DFT results

Crystal, Space group, Theory, Fe magnetic moment [μB], Am magnetic moment [μB]
AmFeCaNaO6, F-43m, r2SCAN+U, 3.77, 3.48